[r2SCAN] gallium zinc oxide (amorphous, 5 Ga per 1 Zn), O atom (bonded to 3 Ga; 3.40 Å from the defect) at an O vacancy (charge 0; the missing O was bonded to 3 Ga; nearest metals Ga at 1.6 Å, Ga at 1.7 Å, Ga at 2.3 Å, Ga at 3.2 Å and Ga at 3.3 Å) (remark: such values missed their lab check; a learned potential made the glass; includes a lasting rearrangement of the glass): ¹⁷O quadrupolar coupling constant C_Q = 5.63 MHz, quadrupole asymmetry parameter η = 0.55
[rev-vdW-DF2] SiHF(ads) → SiF(ads) + H(ads) on HfSi(210) (Si termination, b < c < a setting) (remark: this method missed its lab check): forward activation barrier from the adsorbed reactant = 0.54 eV
[PBEsol on HSE06 geometries] sapphire (aluminum(III) oxide), Ir substitutional on Al (IrAl), charge +1, spin 1/2, about C3 symmetry, nucleus: O with 4 Al at 1.81 to 1.98 Å, 3.82 Å from the atom with the most spin, mean of 3 alike: ¹⁷O isotropic hyperfine coupling constant = -1.67 MHz, electron–nuclear dipolar coupling constant T for ¹⁷O (A∥ = A_iso + 2T) = -0.86 MHz, e²qQ/h for ¹⁷O = 2.13 MHz, net spin within the atom's Voronoi cell = 0.004 electrons
[r2SCAN+rVV10] single W adatom on Pd(1 ML, pseudomorphic)/Cu(100) (remark: a lower site may have been missed; the adatom is metastable, as it's lower once it enters or rearranges the surface; the adatom is partly embedded, or the surface buckles under it; probably depends on the cell's size; the added element's arrangement is assumed): ΔE for adatom–surface atom exchange = -1.756 eV
[r2SCAN] an extra Ar atom in amorphous WSi2, mean over cells, most stable site half filled in equilibrium with ideal Ar gas (remark: not checked against measurements; a site's energy may be too low, if the glass itself settled; a cell of the glass isn't fully settled; a most stable site has a host atom moved to another place, and a lower one may have been missed; a learned potential made the glass): log₁₀ P (gas pressure P in bar) at 25 °C = 79.8, log₁₀ P (gas pressure P in bar) at 100 °C = 65.1, log₁₀ P (gas pressure P in bar) at 400 °C = 39.1
[optB88-vdW//rev-vdW-DF2] cleavage of SiH2Cl2* into SiH2Cl* and Cl* on CoSi(100) with Co/Si termination and 1.9 preadsorbed EtCp per nm², 1.56 nm² cell (remark: the same calculation in rev-vdW-DF2 missed its lab check on clean surfaces' barriers; the barrier may be too high, as the path starts above the reactants' lowest state; the clean surface's value is doubtful; the clean surface's cell may differ in width): transition-state destabilisation relative to the clean surface, both energies referenced to the gas (positive = less stable) = 0.09 eV
[PBEsol (partly with r2SCAN force constants) + T-matrix and Boltzmann transport] aluminium nitride (AlN), C substitutional on N (CN), charge +5, C relaxed off the site, like an interstitial beside a vacancy, no free-carrier scattering, 1e20 defects/cm³, averaged over directions (remark: the same calculation in r2SCAN missed its lab check on dopants that give free carriers; the defect's scattering is probably a little low): phonon thermal conductivity kph at 300 K for a Casimir length of 20 nm = 19.5 W/m·K, phonon thermal conductivity kph at 300 K for a Casimir length of 100 nm = 32.1 W/m·K, phonon thermal conductivity kph at 300 K for a Casimir length of 1000 nm = 49.5 W/m·K
[rev-vdW-DF2] reaction Si3H8* → SiH3SiH2* + SiH3* on Si-terminated tetragonal WSi2(112) precovered with 8.0 Cl per nm², 1.24 nm² cell (remark: this method missed its lab check on clean surfaces' barriers; the layer has a lower arrangement that the search missed; the surface itself rearranges; counts from the reactant's rearranged layer; the top may be too high, as its layer is in a higher form than the reactant's; may include a further rebuilding of the surface): apparent activation barrier, referenced to the gas-phase reactant = 1.61 eV, transition-state destabilisation relative to the clean surface, both energies referenced to the gas (positive = less stable) = 1.65 eV
[r2SCAN ΔSCF on r2SCAN+rVV10 geometries] H/Si(110) (1 ML, one H on each top Si), C atom (in C5H3F6O2; bonded to H and 2 C) of reacted hexafluoroacetylacetone (enol) (turned into C5H3F6O2 (with H from the slab, on Si)), coverage 0.80 per nm² (remark: not checked against measurements; other products may be lower): C 1s core-level shift relative to C bonded to H and 2 C in gas-phase Hhfac = -2.18 eV, initial-state part of the C 1s shift (relative to C bonded to H and 2 C in gaseous Hhfac) = -0.76 eV, final-state (screening) part of the C 1s shift (relative to C bonded to H and 2 C in gaseous Hhfac) = -1.42 eV
[transition-state theory with Eckart tunneling on r2SCAN-D4//ωB97X-D3(BJ)] gas-phase conversion of SiCl2F2 to SiClF3 via protonolysis by HF with release of HCl (remark: the same calculation in ωB97M-V missed its lab check on rates): common logarithm of the high-pressure limiting rate coefficient in cm³ molecule⁻¹ s⁻¹ at 100 °C = -25.3, common logarithm of the high-pressure limiting rate coefficient in cm³ molecule⁻¹ s⁻¹ at 200 °C = -22.7, common logarithm of the high-pressure limiting rate coefficient in cm³ molecule⁻¹ s⁻¹ at 300 °C = -21.0, common logarithm of the high-pressure limiting rate coefficient in cm³ molecule⁻¹ s⁻¹ at 400 °C = -19.8
[r2SCAN molecular dynamics] Mo(110) surface with θ_O = 0.5 ML in threefold hollow sites and (2×1) order, one impact of a neutral 35 eV Ar atom, incident along the normal, aimed at a point 0.1 Å from the highest atom, which is O, on a line that passes 0.10 Å from O 1.1 Å above the top and 1.65 Å from Mo at the top, slab at 0 K, depths below the host's highest atom, negative above it (remark: one trajectory, not a mean): kinetic energy of the impinging particle at a simulation time of 1 fs = 35.02 eV, kinetic energy of the impinging particle at a simulation time of 6 fs = 34.86 eV, kinetic energy of the impinging particle at a simulation time of 11 fs = 33.23 eV, kinetic energy of the impinging particle at a simulation time of 16.1 fs = 25.21 eV, kinetic energy of the impinging particle at a simulation time of 23.1 fs = 9.00 eV, kinetic energy of the impinging particle at a simulation time of 52.8 fs = 0.71 eV
[DD-PBE0 on HSE06 geometries] hafnium zirconate (HfZrO4) in Pc, monoclinic, H-W pair (H_i–W_Hf), polar orthorhombic phase, Hf and Zr in alternate (001) planes, charge -1, spin 1, about C1 symmetry, nucleus: W with 1 H at 1.70 Å and 6 O at 2.05 to 2.20 Å, part of the defect and with the most spin: net spin within the atom's Voronoi cell = 1.442 electrons
[r2SCAN] indium zinc oxide (amorphous, 1 In per 5 Zn), Zn atom (with a share of the trapped electrons; neighbours O at 2.01, 2.08 and 2.15 Å; nearest metal In at 2.61 Å; 5.16 Å from the defect) at interstitial H (charge -1; as a hydroxyl; nearest metals Zn at 2.3 Å, Zn at 2.5 Å, Zn at 2.5 Å, Zn at 2.5 Å and In at 2.8 Å) (remark: a learned potential made the glass; it may ionize in a larger cell; metals trap two of the electrons, and in HSE06 such forms are almost never as stable as charge +1; includes a lasting rearrangement of the glass): change in s-orbital occupation in the atomic sphere relative to the same atom in the defect-free structure = 0.09
[HSE06] β-trisilicon tetranitride in P63/m, hexagonal, Si-B pair (SiN–BSi), on the N site with 3 Si neighbours at a mean 1.73 Å, net spin 0 μB at charge +2 and 1 μB at charge +1 (remark: such energies were too low in their lab check): Eem^vert (e⁻ capture, initial q = +2) = 2.64 eV, optical ionization energy (vertical) for electron detrapping from charge +1 = 5.51 eV, vertical emission energy for radiative hole capture at charge state +1 = 0.26 eV, vertical absorption energy for exciting a valence band electron to the defect at charge +2 = 3.13 eV
[PBEsol on rescaled r2SCAN geometries] osmium (Os) in P63/mmc, hexagonal, unsupported (0001) film with a thickness of 1.08 nm, made, 5 atomic layers, with 7.7 O atoms/nm² adsorbed in an ordered layer on the top face, 300 K, current along [11-20] (remark: not checked against measurements): G_ball/W = 14.8 G₀/nm, specific ballistic conductance Gb/A = 1.06 ×10¹⁵ S/m², ballistic conductance per unit area relative to bulk = 0.895, σ/σ_bulk (same constant τ) = 0.620, ballistic conductance normalized to the clean-film value in the same crystallographic direction = 0.667
[optB88-vdW//rev-vdW-DF2] step in which adsorbed CHCHCCHCCH and adsorbed O react to give adsorbed CHCHCCHCC and adsorbed OH on Ir(100) (remark: not checked against measurements): energy of reaction with all species adsorbed separately = 0.21 eV
[RPBE on r2SCAN geometries] molybdenum monophosphide (MoP) in P-6m2, hexagonal, Zn substitutional on Mo (ZnMo) (remark: not checked against measurements): defect formation energy of dissolved Zn, chemical potentials fixed by bulk Zn and bulk Mo = 2.73 eV
[harmonic transition-state theory on RPBE//rev-vdW-DF2] Ni(CH2CHCH2)2(a) → Ni(CH2CHCH2)(a) + CH2CHCH2(a) at the Al-terminated Ni2Al3(10-11) surface: log₁₀ of the forward rate constant kf (s⁻¹) at 200 °C = 10.6, log₁₀ of the forward rate constant kf (s⁻¹) at 300 °C = 11.0, log₁₀ of the forward rate constant kf (s⁻¹) at 400 °C = 11.2, log10(k_rev/s⁻¹) at 300 °C, per site at unit coverages = 3.0, log10 of the reaction probability per incident gas molecule at 300 °C = 0.0
[r2SCAN+rVV10] shorted capacitor of polar (Pca21) Hf0.5Zr0.5O2 (001) on Ti-ended TiN(111) and under Ta-ended TaN(111), 8 cation planes thick, ordered alloy, rock-salt TiN and rock-salt TaN strained to fit the film, abrupt single-domain model, polarization counted from cubic fluorite, polarized away from the top interface, at the interface that the polarization points toward (remark: not checked against measurements; an electrode reconstructed; the film became distorted at an interface; the film reconstructed here): interface distance d from the film's terminal cations to the electrode's first atomic layer = 2.63 Å, rumpling of the electrode's first atomic plane = 0.19 Å, electrode Bader charge (half nearest the interface) = 5.80 e/nm², average net Bader charge of the outermost O in the film = -1.41 e, height of the film's outermost O atom relative to its last cation plane = 1.55 Å
[LAK on r2SCAN geometries] amorphous In-Ga-Zn-O (In:Ga:Zn = 2:3:1), O atom (bonded to 3 In; 3.57 Å from the defect) at an O vacancy (charge 0; the missing O was bonded to 2 In and 1 Ga; nearest metals Ga at 1.5 Å, In at 1.7 Å, In at 2.5 Å, Ga at 2.8 Å and Zn at 3.1 Å) (remark: such values missed their lab check; a learned potential made the glass): ¹⁷O quadrupolar coupling constant C_Q = 5.57 MHz
[HSE06 ΔSCF on r2SCAN+rVV10 geometries] bare monoclinic HfO2(-111), F atom (in F4W; bonded to W, and to Hf of the surface; F-W 2.02 Å, F-surface Hf 2.17 Å) of the adsorbed product of the step WF5* → WF4* + F* (earlier: WF6 dissociates at its bond to F), coverage 0.76 per nm² (remark: its lab check passed, but had no case like this; the product may have lower forms): binding energy Eb of the fluorine 1s level with respect to the vacuum level of the surface without adsorbates (calibrated to one measured line) = 690.87 eV
[r2SCAN ΔSCF on r2SCAN+rVV10 geometries] Ru(0001) with a quarter monolayer of atomic oxygen adsorbed at hcp hollows in a (2×2) arrangement, F atom (bonded to C; one of 3 alike) of intact adsorbed CF3, coverage 0.99 per nm² (remark: not checked against measurements): F 1s binding energy shift relative to F bonded to H in gas-phase HF (work function of the adsorbate-free surface added) = -3.55 eV, F 1s BE shift, initial-state part (adsorbate-free surface WF added, reference: F bonded to H in gas-phase HF) = 0.66 eV, F 1s BE shift due to final-state effects, referenced to F bound to H in HF vapor (WF of the adsorbate-free surface added to the BE) = -4.21 eV
[RPBE//r2SCAN+rVV10] clean Ge(001)-2×1, reaction SiH4(g) → SiH3* + H* (dissociative adsorption; SiH3 goes to the Ge atom and H to the B atom) at the two atoms of one dimer (bare Ge and bare B), 2.56 nm² cell (remark: not checked against measurements): reaction energy from separated reactants to product = -1.15 eV
[LAK ΔSCF on r2SCAN geometries] amorphous In-Ga-Zn-O (In:Ga:Zn = 1:1:2), metal with a share of the trapped electrons at an O vacancy holding one H (charge -1; with two electrons trapped on metals) (remark: not checked against measurements; a learned potential made the glass; without the cell's charged background, about 0.2 eV higher per unit of positive charge; some sites may ionize in a larger cell; some sites include a lasting rearrangement of the glass; most sites are probably less stable than at charge +1): mean In 3d binding energy of the 7 sites bound to 3 O minus that of all In atoms in the defect-free film = -0.23 eV, mean In 3d binding energy of the 12 sites bound to 4 O minus that of all In atoms in the defect-free film = -0.48 eV